Computed values

With HSE03, we obtain for a (10-10) film of InGaAlAs3 (about 7 Å thick (on the ordered crystal's own axes)) a computed minimum direct energy gap of 1.441 eV. With PBEsol, we obtain for a (11-20)-oriented film of CdZnS2 (thickness ≈ 8 Å, indices referred to the ordered cell) a cell parameter a of 6.518 angstrom, a cell parameter along the b axis of 6.811 angstrom, a ⟨dNN⟩ of 2.328 angstrom and a separation of the outermost nuclei along the surface normal of 6.570 angstrom. With r2SCAN, we obtain for a neutral vacancy on the aluminum sublattice (V_Al) in MgAl2 (I4/mmm) (Mg-rich case, periodic cell with 27 atoms) a formation energy E_f of 0.77 eV. With WC, we obtain for a Cd2SSe(11-20) slab (R3m) (slab thickness = 6.4 Å) an ionisation energy of 5.79 eV.